First-principles data

In-Ga-Zn oxide (amorphous, 2:1:1 metal atomic ratio), O vacancy holding one H (charge 0; with one electron trapped on metals) | HSE06 on r2SCAN geometries (remark: not checked against measurements; a learned potential made the glass; such forms are almost never the stable ones; some sites may ionize in a larger cell; some sites ionize in HSE06; some sites have a separate and much higher structure than the next lower charge's) | σ of the entire EPR pattern (In, Ga and H hfs), avg. of 12 sites 279.8 mT | σ of the entire EPR pattern (In, Ga and H hfs), min of 12 sites 45.0 mT | maximum standard deviation of the full EPR spectrum due to In, Ga and H hyperfine coupling among 12 sites 795.2 mT | 1σ spread over 12 sites in the rms width of the full EPR spectrum due to In, Ga and H hyperfine splittings 221.5 mT
amorphous InGaZnO4 (cooled at 270 K/ps), O vacancy holding one H (charge 0; with one electron trapped on metals) | HSE06 on r2SCAN geometries (remark: not checked against measurements; a learned potential made the glass; such forms are almost never the stable ones; some sites may ionize in a larger cell; some sites aren't minima in HSE06; some sites have a separate and much higher structure than the next lower charge's) | σ of the entire EPR pattern (In, Ga and H hfs), avg. of 21 sites 459.9 mT | σ of the entire EPR pattern (In, Ga and H hfs), min of 21 sites 73.3 mT | maximum standard deviation of the full EPR spectrum due to In, Ga and H hyperfine coupling among 21 sites 767.2 mT | 1σ spread over 21 sites in the rms width of the full EPR spectrum due to In, Ga and H hyperfine splittings 234.9 mT
amorphous In-Ga oxide (In:Ga = 1:2), O vacancy holding one H (charge 0; as H on metal; the missing O was bonded to 1 In and 2 Ga; nearest metals Ga at 1.7 Å, Ga at 1.9 Å, Ga at 3.0 Å, Ga at 3.2 Å and In at 3.3 Å) | LAK on r2SCAN geometries (remark: not checked against measurements; a learned potential made the glass; it may ionize in a larger cell; this form is never the stable one in HSE06) | root-mean-square width of the entire electron spin resonance spectrum arising from indium, gallium and hydrogen hyperfine interactions 270.9 mT | overall ESR hyperfine broadening from In, Ga and H nuclei (standard deviation σ, single dominant nucleus excluded) 49.3 mT | PR_spin (fraction of cell, ≈180 atoms) 0.051
amorphous In-Ga oxide (In:Ga = 1:5), O vacancy holding one H (charge 0; as H on metal; the missing O was bonded to 3 Ga; nearest metals Ga at 1.8 Å, Ga at 2.1 Å, Ga at 2.1 Å, In at 3.2 Å and Ga at 3.4 Å) | LAK on r2SCAN geometries (remark: not checked against measurements; a learned potential made the glass; it may ionize in a larger cell; this form is never the stable one in HSE06) | root-mean-square width of the entire electron spin resonance spectrum arising from indium, gallium and hydrogen hyperfine interactions 79.5 mT | overall ESR hyperfine broadening from In, Ga and H nuclei (standard deviation σ, single dominant nucleus excluded) 22.7 mT | PR_spin (fraction of cell, ≈180 atoms) 0.045
amorphous ternary oxide containing gallium and zinc in a mole ratio of 1 to 2, O vacancy holding one H (charge 0; as H on metal; the missing O was bonded to 1 Ga and 3 Zn; nearest metals Ga at 2.0 Å, Zn at 2.0 Å, Zn at 2.5 Å, Zn at 2.5 Å and Zn at 2.8 Å) | r2SCAN (remark: not checked against measurements; a learned potential made the glass; this form is never the stable one in HSE06) | root-mean-square width of the entire electron spin resonance spectrum arising from indium, gallium and hydrogen hyperfine interactions 1.8 mT | overall ESR hyperfine broadening from In, Ga and H nuclei (standard deviation σ, single dominant nucleus excluded) 0.9 mT | PR_spin (fraction of cell, ≈160 atoms) 0.041
In-Ga-Zn oxide (amorphous, 1:3:6 metal atomic ratio), O vacancy holding one H (charge 0; as H on metal; the missing O was bonded to 3 In and 1 Zn; nearest metals Zn at 2.3 Å, In at 2.3 Å, In at 2.3 Å, In at 2.6 Å and In at 3.0 Å) | r2SCAN (remark: not checked against measurements; a learned potential made the glass; it may ionize in a larger cell; this form is never the stable one in HSE06) | root-mean-square width of the entire electron spin resonance spectrum arising from indium, gallium and hydrogen hyperfine interactions 465.9 mT | overall ESR hyperfine broadening from In, Ga and H nuclei (standard deviation σ, single dominant nucleus excluded) 47.8 mT | PR_spin (fraction of cell, ≈150 atoms) 0.079
amorphous ternary oxide containing gallium and zinc in a mole ratio of 1 to 5, O vacancy holding one H (charge 0; as H on metal; the missing O was bonded to 2 Ga and 1 Zn; nearest metals Ga at 1.9 Å, Ga at 2.1 Å, Zn at 2.5 Å, Zn at 2.8 Å and Zn at 2.8 Å) | r2SCAN (remark: not checked against measurements; a learned potential made the glass; it may ionize in a larger cell; this form is never the stable one in HSE06) | root-mean-square width of the entire electron spin resonance spectrum arising from indium, gallium and hydrogen hyperfine interactions 0.7 mT | overall ESR hyperfine broadening from In, Ga and H nuclei (standard deviation σ, single dominant nucleus excluded) 0.5 mT | PR_spin (fraction of cell, ≈150 atoms) 0.055
In-Ga-Zn oxide (amorphous, 2:3:1 metal atomic ratio), O vacancy with one H 3.3 Å away (charge 0; as H on metal; the missing O was bonded to 2 In, 1 Ga and 1 Zn; the metals nearest to the vacant site are In at 1.9 Å, In at 2.0 Å, In at 2.6 Å, In at 2.8 Å and Ga at 3.4 Å) | r2SCAN (remark: not checked against measurements; a learned potential made the glass; this form is never the stable one in HSE06) | root-mean-square width of the entire electron spin resonance spectrum arising from indium, gallium and hydrogen hyperfine interactions 223.6 mT | overall ESR hyperfine broadening from In, Ga and H nuclei (standard deviation σ, single dominant nucleus excluded) 84.9 mT | PR_spin (fraction of cell, ≈170 atoms) 0.055
amorphous In-Ga-Zn oxide (In:Ga:Zn = 5:1:3), O vacancy holding one H (charge 0; with one electron trapped on metals) | HSE06 on r2SCAN geometries (remark: not checked against measurements; a learned potential made the glass; such forms are almost never the stable ones; most sites may ionize in a larger cell; some sites aren't minima in HSE06; some sites ionize in HSE06) | σ of the entire EPR pattern (In, Ga and H hfs), avg. of 5 sites 311.2 mT | σ of the entire EPR pattern (In, Ga and H hfs), min of 5 sites 70.2 mT | maximum standard deviation of the full EPR spectrum due to In, Ga and H hyperfine coupling among 5 sites 564.6 mT | 1σ spread over 5 sites in the rms width of the full EPR spectrum due to In, Ga and H hyperfine splittings 185.3 mT
amorphous Ga-Zn oxide (Ga:Zn = 1:1), O vacancy holding one H (charge 0; as H on metal; the missing O was bonded to 2 Ga and 1 Zn; nearest metals Ga at 1.7 Å, Ga at 1.9 Å, Zn at 2.3 Å, Zn at 3.0 Å and Zn at 3.3 Å) | HSE06 on r2SCAN geometries (remark: not checked against measurements; a learned potential made the glass; it may ionize in a larger cell; this form is never the stable one in HSE06) | root-mean-square width of the entire electron spin resonance spectrum arising from indium, gallium and hydrogen hyperfine interactions 48.5 mT | overall ESR hyperfine broadening from In, Ga and H nuclei (standard deviation σ, single dominant nucleus excluded) 27.8 mT | PR_spin (fraction of cell, ≈160 atoms) 0.049
In-Ga-Zn oxide (amorphous, 1:2:1 metal atomic ratio), O vacancy with one H 3.7 Å away (charge 0; as H on metal; the missing O was bonded to 1 In and 2 Ga; the metals nearest to the vacant site are In at 1.7 Å, Ga at 1.8 Å, In at 2.7 Å, Ga at 2.8 Å and Ga at 3.2 Å) | LAK on r2SCAN geometries (remark: not checked against measurements; a learned potential made the glass; it may ionize in a larger cell; this form is never the stable one in HSE06) | root-mean-square width of the entire electron spin resonance spectrum arising from indium, gallium and hydrogen hyperfine interactions 226.7 mT | overall ESR hyperfine broadening from In, Ga and H nuclei (standard deviation σ, single dominant nucleus excluded) 42.0 mT | PR_spin (fraction of cell, ≈170 atoms) 0.056
amorphous ternary oxide containing indium and zinc in a mole ratio of 2 to 1, O vacancy holding one H (charge 0; as H on metal; the missing O was bonded to 3 In; nearest metals In at 1.8 Å, In at 2.3 Å, In at 2.3 Å, Zn at 3.1 Å and In at 3.5 Å) | HSE06 on r2SCAN geometries (remark: not checked against measurements; a learned potential made the glass; it may ionize in a larger cell; this form is never the stable one in HSE06) | root-mean-square width of the entire electron spin resonance spectrum arising from indium, gallium and hydrogen hyperfine interactions 266.7 mT | overall ESR hyperfine broadening from In, Ga and H nuclei (standard deviation σ, single dominant nucleus excluded) 88.8 mT | PR_spin (fraction of cell, ≈170 atoms) 0.057
In-Ga-Zn oxide (amorphous, 2:1:2 metal atomic ratio), O vacancy holding one H (charge 0; as H on metal; the missing O was bonded to 1 In and 3 Zn; nearest metals Zn at 1.8 Å, Zn at 2.3 Å, Zn at 2.3 Å, In at 3.1 Å and Zn at 3.6 Å) | r2SCAN (remark: not checked against measurements; a learned potential made the glass; this form is never the stable one in HSE06) | root-mean-square width of the entire electron spin resonance spectrum arising from indium, gallium and hydrogen hyperfine interactions 562.4 mT | overall ESR hyperfine broadening from In, Ga and H nuclei (standard deviation σ, single dominant nucleus excluded) 9.2 mT | PR_spin (fraction of cell, ≈160 atoms) 0.035